DFT results

Q: What does r²SCAN give for Ag at the Σ5 (310)[001] symmetric tilt grain boundary in fcc Ir (substituting for Ir, 1.07 solute atoms per nm²)?
A: The shortest Ag-Ir distance is 2.77 Å, the Bader charge of the Ag solute is 0.27 e and the expansion normal to the boundary, relative to the clean one is 0.01 Å.